Calculated properties

α-cristobalite SiO$_2$(101) slab with 4.9 single Si–OH groups per square nanometer of surface, reaction B-O-H* + InMe3 → B-O-InMe2* + CH4 (next cycle's ligand exchange; following O-H* + BCl3 → O-BCl2* + HCl and then O-BCl2* + H2O → O-BCl(OH)* + HCl and then O-BCl(OH)* + H2O → O-B(OH)2* + HCl; the grafted B is bonded to one O of the surface), simulation cell of area 1.63 nm² by r2SCAN+rVV10 (remark: other bonds change too) => E$_{HOMO}$ (slab, vs. vacuum, after reaction, any gas product removed) -6.78 eV, energy of the slab's lowest unoccupied state relative to the vacuum level after reaction and removal of any gas-phase product -1.41 eV, difference in surface-normal dipole per cell, reacted surface without any gaseous product minus the step's starting surface (positive towards the vacuum) 0.14 e Å